Calculations on MgAl<sub>2</sub>SnO<sub>6</sub> in P-3m1 (at 3 GPa) with rev-vdW-DF2 yield a volume per atom of 10.9 Å3/atom.